DFT results

crystal	space group	system	functional	volume [Å³ per atom]
V2YLaO8	I-4m2	at 12 GPa	PBEsol	13
Ga2AlN2As	P3m1	at 4 GPa	HSE06	14
HgPb6STe6	R3m	-	r2SCAN	33
VRbOBr2Cl2	C2	-	r2SCAN	28
Rb2AgBi	Cmcm	-	HSE06	41
W4V5	P-3m1	-	PET-MAD-S 1.6 (machine-learned potential)	15
PdNiRh4La2B2	I4/mmm	-	MACE-MPA-0 (machine-learned potential)	16
PbSnRh10	C2/m	-	r2SCAN	15